Simulation summary

PBEsol+D3(BJ) run on InAl3 (Cmmm) (remark: doubtful) finished: mean Fermi velocity = 11.93 10⁵ m/s
SCAN+rVV10 run on Zr2TiGa (P4/mmm), on the lattice of Zr2TiSn (remark: doubtful) finished: mean Fermi velocity = 2.561 10⁵ m/s
DFT-LDA run on TaRhNi2 (I4/mmm) finished: mean Fermi velocity = 2.263 10⁵ m/s
r²SCAN run on InCu3 (P-6m2) finished: mean Fermi velocity = 8.865 10⁵ m/s, Drude plasma energy (mean over directions) = 7.181 eV, Drude plasma energy (in the basal plane) = 6.715 eV, Drude plasma energy (along c) = 8.032 eV, resistivity times mean free path, ρλ (mean over directions) = 10.31 10⁻¹⁶ Ω m², resistivity times mean free path, ρλ (in the basal plane) = 11.12 10⁻¹⁶ Ω m²
vdW-DF2 run on Pd3Rh (Pm-3m) (remark: doubtful) finished: mean Fermi velocity = 2.177 10⁵ m/s
WC run on CeAu2Mg (Fm-3m) (remark: doubtful) finished: mean Fermi velocity = 2.088 10⁵ m/s
HSE run on SrZn2In (F-43m), on the lattice of SrMg2In (remark: doubtful) finished: mean Fermi velocity = 8.672 10⁵ m/s
r²SCAN run on Mn3Co (Pm-3m) (remark: doubtful) finished: mean Fermi velocity = 3.005 10⁵ m/s
HSE12s run on Sn2CuIn (P4/mmm) (remark: doubtful) finished: mean Fermi velocity = 11.16 10⁵ m/s
HISS run on Sr2Y (I4/mmm), on the lattice of Sr2Ca finished: mean Fermi velocity = 2.544 10⁵ m/s
rev-vdW-DF2 run on ordered HfZn0.5Cd0.5 (P4/mmm) finished: mean Fermi velocity = 3.729 10⁵ m/s
r²SCAN-L run on ZrInSi2 (P4/mmm) (remark: doubtful) finished: mean Fermi velocity = 6.099 10⁵ m/s